DFT results

Crystal & Case & Theory & Remark & ⁷¹Ga NMR quadrupolar coupling parameter C_Q [MHz] \\
\hline
amorphous Ga-Zn oxide (Ga:Zn = 5:1) & Ga atom (bonded to 5 O at 1.86 to 2.15 Å), defect-free, quenched sample 3 & LAK on r2SCAN geometries & such values missed their lab check; a learned potential made the glass & -14.2 \\
amorphous In-Ga-O with In:Ga = 1:2 & Ga atom (bonded to 5 O; 2.97 Å from the defect) at interstitial H (charge +1; as a hydroxyl; nearest metals Ga at 2.4 Å, Ga at 2.4 Å, Ga at 3.0 Å, Ga at 3.1 Å and In at 3.4 Å) & LAK on r2SCAN geometries & such values missed their lab check; a learned potential made the glass & 14.2 \\
amorphous In-Ga oxide (In:Ga = 1:5) & Ga atom (bonded to 5 O at 1.91 to 1.98 Å), defect-free, quenched sample 5 & r2SCAN with semicore states & such values missed their lab check; a learned potential made the glass & 18.1 \\